Relaxed structures from a DFT study of Ru at the coincidence interface of Ir(111) with β-Si3N4(0001)

They can include metastable forms and reference structures, such as a clean host or a free molecule. Learned potentials proposed many of the starting structures, and made any amorphous part.

A periodic cell (Ir124N96RuSi72), relaxed in r2SCAN with the first 67 atoms held:
293
Lattice="13.5935 0 0 -6.7967 11.7723 0 -0.6622 -0.2067 22.9038" pbc="T T T"
Ir -0.175 1.789 1.442
Ir 5.171 1.795 1.435
Ir 10.735 1.868 1.389
Ir 0.954 4.197 1.37
Ir -2.969 6.338 1.383
Ir -3.002 11.196 1.44
Ir -0.253 11.193 1.434
Ir 9.219 4.051 1.47
Ir 7.773 6.46 1.53
Ir -0.32 6.565 1.455
Ir 2.485 6.605 1.521
Ir 5.256 11.116 1.526
Ir -1.621 4.132 1.635
Ir 3.691 4.161 1.587
Ir 6.486 4.155 1.584
Ir -4.312 8.729 1.578
Ir 1.13 8.877 1.57
Ir 3.842 8.855 1.643
Ir -5.702 11.151 1.582
Ir 2.544 11.29 1.57
Ir 2.469 1.737 1.694
Ir 7.839 1.787 1.68
Ir 5.148 6.513 1.658
Ir 6.515 8.815 1.656
Ir -1.596 8.893 1.679
Si 2.797 -0.15 20.997
N 4.523 0.003 20.964
N 11.264 1.145 21
N 2.027 1.412 20.97
N 6.979 1.462 20.963
Si 5.244 1.575 20.997
N 0.154 5.288 21.009
N 8.917 5.367 21.014
N -2.249 8.92 20.965
N 1.953 9.21 21.017
N 6.962 9.413 21.047
Si -1.275 10.36 20.984
Si -1.239 2.528 21.108
Si 9.57 3.732 21.108
N 4.636 4.958 21.062
Si -1.589 5.54 21.111
Si 5.614 6.447 21.135
Si 2.742 7.613 21.112
Si 5.185 9.518 21.121
N -2.284 3.933 21.216
N 4.514 7.858 21.194
N 8.872 -0.081 22.366
Si 10.645 0.282 22.378
Si 7.887 1.444 22.43
Si 1.595 2.211 22.436
N 4.719 2.359 22.413
N 2.426 3.825 22.381
Si 4.23 4.003 22.446
Si 1.222 5.179 22.379
Si 8.481 6.345 22.387
N 6.786 6.453 22.375
N 2.162 6.594 22.355
N -4.546 8.063 22.375
Si -2.733 8.147 22.429
Si -5.604 9.538 22.435
Si 1.342 10.043 22.408
N -0.333 10.408 22.403
N 4.593 10.528 22.363
N -4.419 10.777 22.409
N -0.151 2.511 22.5
N 9.013 2.805 22.5
N -2.12 6.487 22.5
Ir 11.98 1.029 3.638
Ir 1.071 5.695 3.635
Ir 9.275 5.688 3.649
Ir 3.863 0.971 3.742
Ir 6.497 0.971 3.744
Ir 5.146 3.346 3.749
Ir -4.334 10.395 3.741
Ir 1.11 10.448 3.734
Ir -1.625 10.464 3.744
Ir 1.07 0.992 3.799
Ir 9.277 1.036 3.809
Ir -0.262 3.346 3.79
Ir 2.426 3.343 3.83
Ir 7.903 3.369 3.788
Ir 10.621 3.366 3.811
Ir -1.615 5.7 3.785
Ir 3.773 5.711 3.784
Ir 6.527 5.687 3.789
Ir -2.97 8.034 3.811
Ir 7.906 8.03 3.771
Ir -0.252 8.051 3.778
Ir 2.434 8.077 3.772
Ir 5.168 8.064 3.826
Ir 6.55 10.423 3.804
Ir 3.84 10.456 3.766
Ir 7.903 0.225 5.939
Ir -0.279 0.207 6.016
Ir 2.437 0.213 5.975
Ir 5.164 0.218 5.992
Ir 10.629 0.206 5.986
Ir -1.627 2.549 5.978
Ir 1.078 2.558 6.008
Ir 3.809 2.558 5.98
Ir 6.544 2.567 5.973
Ir 9.262 2.591 6.007
Ir -2.991 4.939 5.987
Ir -0.248 4.92 5.973
Ir 2.449 4.933 5.97
Ir 5.151 4.904 5.973
Ir 7.885 4.941 5.99
Ir -4.362 7.269 5.958
Ir -1.613 7.272 5.973
Ir 1.12 7.278 5.979
Ir 3.797 7.282 6.011
Ir 6.527 7.268 6.017
Ir -5.696 9.628 5.981
Ir -2.987 9.622 5.965
Ir -0.276 9.629 5.968
Ir 2.451 9.64 5.97
Ir 5.18 9.634 6.023
Ir -0.255 6.5 8.142
Ru -1.629 8.824 8.143
Ir 1.08 8.843 8.142
Ir -2.98 11.175 8.131
Ir -0.196 11.247 8.141
Ir 2.468 1.759 8.232
Ir 5.189 1.785 8.178
Ir 7.914 1.801 8.188
Ir 10.645 1.797 8.222
Ir 1.095 4.146 8.2
Ir 3.796 4.138 8.181
Ir 6.538 4.135 8.184
Ir -1.608 4.151 8.159
Ir 9.26 4.161 8.226
Ir 5.15 6.465 8.186
Ir -3.042 6.551 8.203
Ir -4.343 8.832 8.228
Ir 3.793 8.837 8.193
Ir 6.51 8.846 8.229
Ir -5.714 11.219 8.222
Ir 2.472 11.204 8.151
Ir -0.275 1.76 8.256
Ir 2.415 6.49 8.344
Ir 7.904 6.523 8.261
Ir 5.17 11.171 8.324
Ir -1.497 10.419 10.165
Ir 9.289 0.996 10.327
Ir 2.45 3.339 10.336
Ir -1.673 5.829 10.25
Ir -0.293 8.038 10.292
Ir 5.072 7.99 10.335
Ir -4.339 10.454 10.346
Ir 3.922 0.913 10.394
Ir 6.709 0.982 10.437
Ir -0.237 3.267 10.416
Ir 5.211 3.285 10.409
Ir 7.943 3.361 10.42
Ir 10.679 3.425 10.419
Ir 6.529 5.687 10.387
Ir 1.154 10.386 10.358
Ir 11.896 0.939 10.485
Ir 1.168 1.053 10.499
Ir 3.809 5.554 10.478
Ir 9.209 5.804 10.504
Ir 7.837 8.109 10.491
Ir -2.936 8.204 10.547
Ir 6.577 10.421 10.501
Ir 0.966 5.627 10.566
Ir 2.31 7.999 10.66
Ir 3.785 10.352 10.666
N 2.166 9.657 11.967
Si 5.175 1.826 12.412
N 7.012 9.308 12.362
Si 5.246 9.521 12.443
Si -1.429 10.373 12.435
N 4.331 0.19 12.488
N 11.58 1.089 12.509
N 1.702 1.235 12.499
N 6.812 1.338 12.503
Si -1.173 2.575 12.498
Si 9.38 3.758 12.456
N -2.395 3.865 12.507
N 0.154 5.42 12.519
N 8.991 5.413 12.525
Si -1.569 5.518 12.499
Si 5.79 6.308 12.472
Si 3.228 6.898 12.507
N 4.781 7.82 12.47
N -2.327 8.886 12.476
Si -4.2 11.548 12.453
N 4.26 5.402 12.647
Si 1.549 10.219 13.642
N 9.075 0.046 13.683
N -0.243 10.324 13.744
Si 10.861 0.212 13.783
Si 7.956 1.418 13.776
Si 1.468 2.296 13.82
N 2.206 3.91 13.767
N -4.567 7.863 13.828
Si -2.816 8.013 13.844
Si -5.583 9.285 13.813
N 4.712 2.632 13.877
N 8.949 2.871 13.878
Si 3.916 4.185 13.885
Si 1.159 5.336 13.871
Si 8.39 6.248 13.877
N -2.094 6.407 13.905
N 2.24 6.744 13.908
N 4.758 10.356 13.881
N -4.567 10.684 13.908
N -0.234 2.615 13.951
N 6.638 6.322 13.952
N 2.008 9.314 15.14
N 4.521 0.015 15.21
Si -1.228 10.33 15.234
N 11.323 1.049 15.274
N 2.006 1.445 15.276
N 6.994 1.445 15.264
Si 5.234 1.658 15.263
Si -1.259 2.506 15.331
Si 9.52 3.739 15.304
N -2.311 3.926 15.298
N 4.491 5 15.333
N 0.185 5.389 15.325
N 8.836 5.364 15.328
Si -1.583 5.547 15.329
Si 5.56 6.409 15.333
Si 2.735 7.691 15.267
N 4.512 7.85 15.251
N -2.264 8.887 15.278
N 7 9.285 15.272
Si 5.244 9.472 15.299
Si -4.052 11.599 15.287
Si 1.534 10.159 16.637
N 9.046 0.006 16.668
Si 10.811 0.19 16.702
Si 7.996 1.439 16.693
Si 1.519 2.318 16.713
N 4.751 2.51 16.716
N 9.026 2.884 16.746
N 2.241 3.945 16.725
Si 1.199 5.389 16.734
Si 8.325 6.233 16.743
N 2.219 6.85 16.723
N -4.55 7.856 16.73
Si -2.784 8.043 16.716
Si -5.597 9.289 16.715
N -0.233 10.317 16.669
N 4.746 10.341 16.733
N -4.566 10.74 16.72
N -0.251 2.484 16.76
Si 4.007 4.125 16.752
N -2.058 6.421 16.763
N 6.552 6.405 16.766
N 4.517 0.006 18.114
N 11.321 1.044 18.149
N 2.008 1.447 18.148
N 7.01 1.456 18.138
Si 5.237 1.63 18.143
N -2.264 8.893 18.145
N 2.014 9.295 18.108
Si -1.231 10.343 18.119
Si -4.049 11.595 18.147
Si -1.244 2.492 18.197
Si 9.542 3.745 18.189
N -2.286 3.929 18.217
N 4.528 4.979 18.191
N 0.206 5.396 18.171
N 8.802 5.358 18.177
Si -1.564 5.553 18.2
Si 5.559 6.429 18.208
Si 2.747 7.676 18.17
N 4.512 7.859 18.196
N 6.998 9.315 18.163
Si 5.228 9.481 18.185
N 9.051 0 19.613
Si 10.815 0.195 19.585
Si 8.012 1.447 19.571
Si 1.52 2.319 19.582
N -0.252 2.481 19.639
N 4.747 2.496 19.581
N 9.04 2.896 19.635
N 2.254 3.944 19.645
Si 4.036 4.119 19.625
Si 1.202 5.379 19.599
Si 8.32 6.23 19.605
N -2.048 6.415 19.641
N 6.561 6.431 19.635
N 2.249 6.809 19.607
N -4.559 7.859 19.637
Si -2.785 8.034 19.578
Si -5.606 9.312 19.606
Si 1.523 10.142 19.565
N -0.236 10.331 19.555
N 4.728 10.345 19.616
N -4.554 10.737 19.58

A periodic cell (Ir124N96RuSi72), relaxed in r2SCAN with the first 67 atoms held:
293
Lattice="13.5935 0 0 -6.7967 11.7723 0 -0.6622 -0.2067 22.9038" pbc="T T T"
Ir -0.175 1.789 1.442
Ir 5.171 1.795 1.435
Ir 10.735 1.868 1.389
Ir 0.954 4.197 1.37
Ir -2.969 6.338 1.383
Ir -3.002 11.196 1.44
Ir -0.253 11.193 1.434
Ir 9.219 4.051 1.47
Ir 7.773 6.46 1.53
Ir -0.32 6.565 1.455
Ir 2.485 6.605 1.521
Ir 5.256 11.116 1.526
Ir -1.621 4.132 1.635
Ir 3.691 4.161 1.587
Ir 6.486 4.155 1.584
Ir -4.312 8.729 1.578
Ir 1.13 8.877 1.57
Ir 3.842 8.855 1.643
Ir -5.702 11.151 1.582
Ir 2.544 11.29 1.57
Ir 2.469 1.737 1.694
Ir 7.839 1.787 1.68
Ir 5.148 6.513 1.658
Ir 6.515 8.815 1.656
Ir -1.596 8.893 1.679
Si 2.797 -0.15 20.997
N 4.523 0.003 20.964
N 11.264 1.145 21
N 2.027 1.412 20.97
N 6.979 1.462 20.963
Si 5.244 1.575 20.997
N 0.154 5.288 21.009
N 8.917 5.367 21.014
N -2.249 8.92 20.965
N 1.953 9.21 21.017
N 6.962 9.413 21.047
Si -1.275 10.36 20.984
Si -1.239 2.528 21.108
Si 9.57 3.732 21.108
N 4.636 4.958 21.062
Si -1.589 5.54 21.111
Si 5.614 6.447 21.135
Si 2.742 7.613 21.112
Si 5.185 9.518 21.121
N -2.284 3.933 21.216
N 4.514 7.858 21.194
N 8.872 -0.081 22.366
Si 10.645 0.282 22.378
Si 7.887 1.444 22.43
Si 1.595 2.211 22.436
N 4.719 2.359 22.413
N 2.426 3.825 22.381
Si 4.23 4.003 22.446
Si 1.222 5.179 22.379
Si 8.481 6.345 22.387
N 6.786 6.453 22.375
N 2.162 6.594 22.355
N -4.546 8.063 22.375
Si -2.733 8.147 22.429
Si -5.604 9.538 22.435
Si 1.342 10.043 22.408
N -0.333 10.408 22.403
N 4.593 10.528 22.363
N -4.419 10.777 22.409
N -0.151 2.511 22.5
N 9.013 2.805 22.5
N -2.12 6.487 22.5
Ir 11.98 1.028 3.639
Ir 1.074 5.693 3.634
Ir 9.275 5.686 3.65
Ir 3.865 0.971 3.741
Ir 6.499 0.972 3.745
Ir 5.148 3.345 3.75
Ir -4.331 10.393 3.743
Ir 1.109 10.445 3.74
Ir -1.623 10.466 3.74
Ir 1.072 0.99 3.8
Ir 9.28 1.034 3.805
Ir -0.261 3.344 3.79
Ir 2.428 3.342 3.831
Ir 7.905 3.369 3.791
Ir 10.62 3.365 3.814
Ir -1.612 5.698 3.782
Ir 3.776 5.71 3.784
Ir 6.527 5.686 3.787
Ir -2.97 8.031 3.809
Ir -0.249 8.047 3.773
Ir 7.907 8.028 3.77
Ir 2.438 8.076 3.772
Ir 5.17 8.063 3.827
Ir 6.552 10.421 3.805
Ir 3.841 10.455 3.765
Ir 7.908 0.228 5.939
Ir -0.279 0.206 6.016
Ir 2.438 0.211 5.976
Ir 5.168 0.218 5.991
Ir 10.632 0.207 5.987
Ir -1.627 2.548 5.98
Ir 1.08 2.556 6.009
Ir 3.812 2.557 5.98
Ir 6.548 2.566 5.974
Ir 9.263 2.597 6.019
Ir -2.996 4.932 5.992
Ir -0.248 4.916 5.973
Ir 2.45 4.93 5.97
Ir 5.155 4.902 5.975
Ir 7.89 4.935 6.001
Ir -4.361 7.263 5.956
Ir -1.61 7.258 5.959
Ir 1.124 7.275 5.976
Ir 3.8 7.28 6.012
Ir 6.529 7.265 6.019
Ir -5.695 9.625 5.981
Ir -2.991 9.624 5.956
Ir -0.264 9.632 5.95
Ir 2.457 9.639 5.969
Ir 5.182 9.632 6.025
Ir -0.25 6.49 8.14
Ir -1.625 8.825 8.122
Ir 1.093 8.84 8.142
Ir -2.982 11.178 8.132
Ir -0.193 11.248 8.143
Ir 2.477 11.206 8.15
Ir 2.472 1.753 8.232
Ir 5.192 1.785 8.178
Ir 7.918 1.803 8.191
Ir 10.641 1.808 8.225
Ir 1.097 4.146 8.2
Ir 3.794 4.136 8.18
Ir 6.551 4.132 8.184
Ir -1.618 4.151 8.157
Ru 9.261 4.163 8.243
Ir -3.053 6.523 8.196
Ir 5.154 6.462 8.187
Ir -4.349 8.824 8.229
Ir 3.792 8.835 8.194
Ir 6.515 8.845 8.23
Ir -5.714 11.217 8.224
Ir -0.275 1.758 8.255
Ir 2.419 6.486 8.344
Ir 7.907 6.51 8.261
Ir 5.174 11.164 8.326
Ir -1.672 5.83 10.249
Ir -1.49 10.415 10.173
Ir 9.292 0.996 10.329
Ir 2.453 3.336 10.335
Ir -0.288 8.032 10.292
Ir 5.077 7.988 10.335
Ir -4.337 10.452 10.348
Ir 3.926 0.91 10.396
Ir 6.711 0.977 10.438
Ir -0.236 3.265 10.415
Ir 5.212 3.284 10.408
Ir 7.949 3.359 10.413
Ir 10.68 3.419 10.408
Ir 6.531 5.683 10.388
Ir 1.161 10.385 10.356
Ir 11.899 0.937 10.484
Ir 1.169 1.052 10.498
Ir 3.812 5.552 10.478
Ir 9.214 5.799 10.494
Ir 7.847 8.107 10.488
Ir 6.581 10.418 10.503
Ir 0.968 5.623 10.568
Ir -2.932 8.207 10.578
Ir 2.311 7.997 10.663
Ir 3.791 10.351 10.666
N 2.168 9.657 11.967
Si 5.176 1.831 12.413
N 7.011 9.31 12.365
Si 5.247 9.521 12.444
Si -1.432 10.384 12.44
N 4.328 0.198 12.491
N 11.579 1.091 12.509
N 1.699 1.236 12.499
N 6.813 1.344 12.502
Si -1.173 2.577 12.498
Si 9.386 3.758 12.455
N -2.394 3.868 12.507
N 0.153 5.418 12.519
N 8.988 5.41 12.521
Si -1.57 5.52 12.498
Si 5.79 6.307 12.472
Si 3.229 6.898 12.508
N 4.782 7.819 12.47
N -2.333 8.898 12.488
Si -4.201 11.549 12.454
N 4.259 5.402 12.648
Si 1.549 10.22 13.642
N 9.075 0.047 13.683
N -0.243 10.328 13.745
Si 10.861 0.213 13.782
Si 7.957 1.419 13.776
Si 1.467 2.297 13.82
N 2.206 3.91 13.767
N -4.569 7.862 13.83
Si -2.818 8.014 13.849
Si -5.583 9.286 13.814
N 4.714 2.635 13.879
N 8.952 2.871 13.877
Si 3.916 4.186 13.886
Si 1.158 5.335 13.871
Si 8.389 6.246 13.874
N -2.094 6.408 13.905
N 2.24 6.743 13.909
N 4.757 10.357 13.881
N -4.567 10.685 13.909
N -0.235 2.616 13.951
N 6.638 6.321 13.952
N 2.007 9.314 15.14
N 4.521 0.016 15.211
Si -1.228 10.331 15.236
N 11.323 1.049 15.275
N 2.006 1.445 15.276
N 6.994 1.446 15.263
Si 5.234 1.66 15.263
Si -1.26 2.507 15.331
Si 9.521 3.739 15.304
N -2.311 3.927 15.299
N 4.49 5.001 15.334
N 0.185 5.389 15.325
N 8.836 5.363 15.326
Si -1.583 5.548 15.33
Si 5.56 6.409 15.333
Si 2.734 7.691 15.267
N 4.512 7.851 15.251
N -2.265 8.888 15.282
N 6.999 9.285 15.273
Si 5.244 9.472 15.3
Si -4.052 11.599 15.287
Si 1.534 10.159 16.637
N 9.046 0.006 16.668
Si 10.811 0.191 16.702
Si 7.996 1.44 16.693
Si 1.52 2.319 16.713
N 4.751 2.511 16.717
N 9.026 2.885 16.746
N 2.241 3.946 16.726
Si 1.199 5.39 16.734
Si 8.325 6.233 16.742
N 2.219 6.851 16.723
N -4.55 7.857 16.731
Si -2.784 8.043 16.719
Si -5.597 9.289 16.716
N -0.233 10.318 16.67
N 4.746 10.341 16.733
N -4.566 10.74 16.721
N -0.251 2.484 16.76
Si 4.007 4.126 16.753
N -2.058 6.421 16.763
N 6.552 6.406 16.766
N 4.517 0.006 18.115
N 11.321 1.044 18.149
N 2.008 1.447 18.148
N 7.01 1.457 18.137
Si 5.237 1.63 18.143
N -2.264 8.893 18.147
N 2.014 9.295 18.108
Si -1.231 10.343 18.119
Si -4.049 11.595 18.147
Si -1.244 2.492 18.197
Si 9.542 3.745 18.189
N -2.286 3.93 18.217
N 4.528 4.979 18.191
N 0.205 5.396 18.172
N 8.802 5.358 18.176
Si -1.564 5.553 18.2
Si 5.559 6.429 18.208
Si 2.747 7.676 18.171
N 4.512 7.859 18.197
N 6.998 9.315 18.163
Si 5.228 9.481 18.185
N 9.051 0 19.613
Si 10.815 0.195 19.585
Si 8.012 1.447 19.57
Si 1.52 2.319 19.582
N -0.252 2.482 19.639
N 4.747 2.496 19.581
N 9.04 2.897 19.635
N 2.254 3.944 19.645
Si 4.036 4.119 19.625
Si 1.202 5.38 19.599
Si 8.32 6.231 19.605
N -2.048 6.415 19.641
N 6.561 6.431 19.635
N 2.249 6.809 19.607
N -4.559 7.859 19.637
Si -2.785 8.034 19.579
Si -5.606 9.312 19.606
Si 1.523 10.143 19.566
N -0.236 10.332 19.555
N 4.727 10.345 19.617
N -4.554 10.737 19.58

A slab (Ir124N96RuSi72), relaxed in r2SCAN with the first 67 atoms held:
293
Lattice="13.5935 0 0 -6.7967 11.7723 0 0 0 34.08" pbc="T T F"
N 4.512 0.007 15.265
N 11.263 1.143 15.309
N 2.021 1.412 15.267
N 6.974 1.462 15.267
Si 5.238 1.579 15.294
N 4.63 4.959 15.343
N 0.153 5.286 15.309
N 8.916 5.365 15.309
N -2.256 8.92 15.267
N 1.944 9.202 15.343
N 6.962 9.406 15.343
Si -1.286 10.365 15.294
Si -4.009 11.622 15.294
Si -1.24 2.526 15.41
Si 9.57 3.73 15.41
Si -1.59 5.539 15.41
Si 5.612 6.444 15.424
Si 2.74 7.608 15.424
Si 5.184 9.514 15.424
N 11.308 3.931 15.517
N 4.512 7.856 15.495
Si 10.638 0.276 16.682
Si 7.883 1.437 16.733
Si 1.588 2.211 16.733
N 4.718 2.366 16.71
N 2.419 3.825 16.675
Si 4.221 4.007 16.731
Si 1.216 5.178 16.682
Si 8.479 6.34 16.682
N 6.784 6.451 16.665
N 2.16 6.59 16.665
N -4.545 8.058 16.675
Si -2.731 8.146 16.733
Si 7.99 9.528 16.731
Si 1.325 10.032 16.731
N -0.345 10.422 16.71
N 4.593 10.525 16.665
N -4.431 10.778 16.71
N 2.068 11.683 16.675
N -0.155 2.509 16.801
N 9.012 2.798 16.801
N -2.118 6.487 16.801
Ir 4.514 1.592 18.641
Ir 10.074 1.666 18.585
Ir 0.295 3.995 18.585
Ir 9.963 6.134 18.585
Ir -3.658 10.989 18.641
Ir -0.913 10.986 18.641
Ir -0.835 1.588 18.661
Ir 8.554 3.848 18.661
Ir 7.115 6.255 18.73
Ir -0.98 6.359 18.661
Ir 1.825 6.401 18.73
Ir 4.596 10.91 18.73
Ir 11.308 3.931 18.84
Ir 3.032 3.961 18.783
Ir 5.827 3.951 18.783
Ir 8.624 8.521 18.783
Ir 0.473 8.669 18.783
Ir 7.236 10.947 18.783
Ir 1.879 11.084 18.783
Ir 1.815 1.53 18.889
Ir 7.179 1.582 18.889
Ir 4.49 6.31 18.857
Ir 3.184 8.647 18.857
Ir 5.862 8.61 18.857
Ir -2.255 8.682 18.889
N 4.512 0.007 6.501
N 11.309 3.932 6.519
N 4.512 7.856 6.519
N 11.292 1.085 6.721
N 2.058 1.45 6.713
N 6.989 1.412 6.713
N 4.492 5.014 6.718
N 0.189 5.34 6.721
N 8.852 5.37 6.721
N -2.307 8.933 6.713
N 2.061 9.293 6.718
N 6.983 9.259 6.718
Si 2.811 0.054 6.941
Si 5.403 1.457 6.941
Si -1.474 10.283 6.941
Si 12.12 2.436 6.957
Si 9.608 3.977 6.957
Si -1.395 5.381 6.957
Si 5.325 6.362 6.956
Si 2.812 7.899 6.956
Si 5.399 9.306 6.956
N 9.045 0.006 8.084
Si 10.8 0.193 8.062
Si 8.006 1.433 8.055
Si 1.53 2.321 8.055
N 4.71 2.466 8.139
N 2.247 3.933 8.084
Si 4.002 4.121 8.058
Si 1.207 5.36 8.062
Si 8.326 6.241 8.062
N 9.041 7.855 8.084
Si -2.798 8.041 8.055
Si 8.001 9.281 8.058
Si 1.533 10.165 8.058
N -0.255 10.379 8.139
N -4.513 10.722 8.139
N -0.256 2.537 8.156
N 9.087 2.872 8.156
N -2.091 6.386 8.156
N 6.541 6.459 8.157
N 2.288 6.797 8.157
N 4.707 10.311 8.157
N 4.512 0.007 9.528
N 11.335 1.014 9.581
N 1.973 1.447 9.571
N 7.028 1.486 9.571
Si 5.262 1.638 9.602
Si -1.248 2.469 9.624
Si 9.523 3.765 9.624
N 11.309 3.932 9.559
N 4.535 4.943 9.578
N 0.229 5.413 9.581
N 8.769 5.368 9.581
Si -1.536 5.561 9.624
Si 5.549 6.394 9.624
Si 2.728 7.689 9.624
N 4.512 7.856 9.558
N -2.263 8.861 9.571
N 1.978 9.292 9.578
N 7.023 9.332 9.578
Si 5.26 9.484 9.624
Si -1.248 10.314 9.602
Si -4.072 11.614 9.602
N 9.046 0.005 11.025
Si 10.808 0.187 11.015
Si 8.008 1.441 11.005
Si 1.522 2.319 11.005
N -0.25 2.49 11.048
N 4.749 2.501 11.02
N 9.043 2.891 11.048
N 2.247 3.935 11.025
Si 4.01 4.12 11.015
Si 1.208 5.37 11.015
Si 8.316 6.237 11.015
N -2.053 6.414 11.048
N 6.546 6.411 11.046
N 2.244 6.816 11.046
N 9.04 7.854 11.025
Si -2.792 8.035 11.005
Si 7.998 9.288 11.015
Si 1.528 10.158 11.015
N -0.244 10.328 11.02
N 4.746 10.34 11.046
N -4.563 10.738 11.02
N 4.512 0.007 12.428
N 2 1.444 12.444
N 7.012 1.465 12.444
N -2.273 8.886 12.444
N 11.325 1.044 12.458
Si 5.239 1.629 12.451
Si -1.246 2.493 12.494
Si 9.543 3.751 12.494
N 11.309 3.932 12.507
N 4.529 4.974 12.464
N 0.208 5.39 12.458
N 8.799 5.361 12.458
Si -1.558 5.551 12.494
Si 5.557 6.423 12.495
Si 2.749 7.667 12.495
N 4.512 7.856 12.5
N 2.008 9.281 12.464
N 6.999 9.311 12.464
Si 5.23 9.477 12.495
Si -1.244 10.34 12.451
Si -4.052 11.598 12.451
Si 10.815 0.194 13.895
Si 8.011 1.446 13.879
Si 1.517 2.318 13.879
N -0.255 2.485 13.935
N 4.743 2.499 13.878
N 9.041 2.897 13.935
N 2.251 3.941 13.936
Si 4.031 4.121 13.905
Si 1.199 5.372 13.895
Si 8.319 6.228 13.895
N -2.047 6.413 13.935
N 6.559 6.425 13.922
N 2.25 6.798 13.922
N 9.033 7.855 13.936
Si -2.789 8.03 13.879
Si 7.987 9.307 13.905
Si 1.518 10.139 13.905
N -0.243 10.334 13.878
N 4.727 10.344 13.922
N -4.558 10.734 13.878
N 2.252 11.771 13.936
Ir 11.316 0.819 20.843
Ir 0.402 5.488 20.845
Ir 8.612 5.475 20.844
Ir 0.422 0.787 20.995
Ir 3.199 0.765 20.951
Ir 5.83 0.763 20.954
Ir 8.601 0.818 21.023
Ir -0.932 3.138 21.004
Ir 1.762 3.138 21.02
Ir 4.482 3.137 20.952
Ir 9.948 3.147 21
Ir 7.237 3.153 20.997
Ir -2.279 5.496 21.004
Ir 3.112 5.494 20.971
Ir 5.866 5.466 20.985
Ir -3.624 7.824 21.018
Ir -0.919 7.84 20.997
Ir 7.252 7.818 20.97
Ir 1.772 7.871 20.983
Ir 4.512 7.851 21.019
Ir -4.985 10.186 20.954
Ir 0.443 10.23 20.951
Ir 3.17 10.243 20.972
Ir 5.899 10.217 20.985
Ir -2.285 10.258 20.953
Ir 1.791 0 23.195
Ir 4.515 0.005 23.217
Ir 7.231 0.017 23.185
Ir 9.953 0.001 23.19
Ir 0.422 2.351 23.201
Ir 3.15 2.354 23.18
Ir 5.876 2.359 23.205
Ir 8.582 2.367 23.212
Ir 11.301 2.352 23.188
Ir -0.919 4.709 23.184
Ir 1.794 4.721 23.189
Ir 4.5 4.705 23.187
Ir 7.221 4.721 23.197
Ir 9.946 4.718 23.185
Ir -2.273 7.06 23.203
Ir 0.449 7.07 23.196
Ir 3.142 7.075 23.192
Ir 5.869 7.053 23.192
Ir 8.582 7.061 23.189
Ir -3.638 9.419 23.177
Ir -0.92 9.422 23.197
Ir 1.794 9.438 23.187
Ir 4.525 9.426 23.194
Ir 7.243 9.414 23.186
Ir 5.867 11.763 23.195
Ir 1.787 1.571 25.409
Ir 4.515 1.572 25.389
Ru 7.226 1.578 25.43
Ir 9.942 1.58 25.392
Ir 12.669 1.572 25.4
Ir 0.427 3.929 25.39
Ir 3.144 3.926 25.393
Ir 5.876 3.921 25.398
Ir 8.584 3.924 25.402
Ir 11.307 3.927 25.402
Ir -0.921 6.28 25.402
Ir 1.788 6.281 25.404
Ir 4.508 6.285 25.4
Ir 7.235 6.276 25.402
Ir 9.954 6.279 25.391
Ir -2.281 8.635 25.41
Ir 0.435 8.639 25.4
Ir 3.155 8.637 25.399
Ir 5.874 8.636 25.401
Ir 8.597 8.629 25.394
Ir -3.637 10.989 25.389
Ir -0.919 11.008 25.389
Ir 1.792 11.012 25.394
Ir 4.512 10.999 25.402
Ir 7.23 10.991 25.399
Ir 0.436 0.785 27.581
Ir 3.155 0.785 27.572
Ir 5.88 0.792 27.568
Ir 8.58 0.8 27.567
Ir 11.306 0.786 27.572
Ir -0.931 3.145 27.574
Ir 1.789 3.138 27.571
Ir 4.514 3.144 27.559
Ir 7.228 3.132 27.57
Ir 9.952 3.145 27.576
Ir -2.286 5.49 27.575
Ir 0.438 5.495 27.574
Ir 3.151 5.497 27.567
Ir 5.872 5.496 27.573
Ir 8.59 5.503 27.572
Ir -3.638 7.85 27.572
Ir 7.231 7.846 27.566
Ir -0.926 7.858 27.576
Ir 1.789 7.854 27.573
Ir 4.512 7.852 27.575
Ir -5.005 10.207 27.558
Ir -2.287 10.209 27.573
Ir 0.437 10.207 27.558
Ir 3.156 10.209 27.565
Ir 5.873 10.211 27.573
